{"compound": "VSnS2Se2", "space_group": "P3m1", "method": "PBE+D3(BJ)", "formation energy from the elements [eV per atom]": -0.55}